DFT results

Compound & Space group & Functional & Average distance from the At site to the atoms in its nearest-neighbour shell [angstrom] \\
\hline
monoclinic C$_5$H$_5$FAtN & P2$_1$/m, No. 11 & HSE06+D3 & 2.420 \\